DFT results

Calculations on GaB$_4$As$_5$(001) (#5) with r²SCAN+rVV10 yield an ionization potential of 4.8 eV.
Calculations on CaAs$_2$O$_6$(010) (#15) with r2SCAN yield an ionization potential of 7.4 eV.
Calculations on AgHgVO$_4$(201) (#62) with r2SCAN yield an ionization potential of 6.2 eV.
Calculations on AgHg$_2$InS$_4$(001) (#121) with r2SCAN yield an ionization potential of 5.7 eV.
Calculations on Cs$_2$CaSiO$_4$(100) (#82) with r2SCAN yield an ionization potential of 4.5 eV.
Calculations on the (110) surface of ZnVO3 (P-1) with r2SCAN yield an ionization potential of 5.2 eV.
With r2SCAN, we obtain for TaO$_2$(001) (#88) an ionization potential of 4.5 eV.
With r²SCAN+rVV10, we obtain for CsLiSe(001) (#129) an ionization potential of 2.3 eV.
Calculations on KBa$_3$Zr$_3$O$_8$F$_3$(001) (#129) with r²SCAN+rVV10 yield an ionization potential of 4.2 eV.
Calculations on the (010) surface of PdF4 (Fdd2) with r²SCAN+rVV10 yield an ionization potential of 10.2 eV.
With r2SCAN, we obtain for HfTiO$_4$(100) (#141) an ionization potential of 7.4 eV.
With r²SCAN+rVV10, we obtain for FrLuO$_2$(0001) (#166) an ionization potential of 2.2 eV.
Calculations on ZnBeSe$_2$(010) (#26) with r2SCAN yield an ionization potential of 5.7 eV.
Calculations on LiScC(110) (#216) with r2SCAN yield an ionization potential of 3.2 eV.
With r2SCAN, we obtain for BaYScTe$_4$(100) (#62) an ionization potential of 4.5 eV.
With r2SCAN, we obtain for KAlSe$_2$(110) (#140) an ionization potential of 3.6 eV.